{"compound": "LaPt4Ag", "space_group": "F-43m", "method": "optB88-vdW", "ΔHf [eV atom⁻¹]": -0.76}
{"compound": "ZnSc2GeO6", "space_group": "P-3m1", "method": "HSE06+D3(BJ)", "remark": "doubtful: it includes the strain energy of another functional's geometry", "ΔHf [eV atom⁻¹]": -2.34}